DFT results

Compound & Space group & Method & Result \\
\hline
Cr13Lu3B2 & No. 191 & PBE & net spin moment 0.00 μB per atom \\
Ti2SiGe & No. 12 & PBE & lattice parameter a 4.438 Å; b 3.679 Å; unit cell dimension c 7.599 Å; density ρ 5.281 g/cc; average nearest-neighbor distance 2.618 Å; interaxial angle β in the conventional cell 95.30 deg \\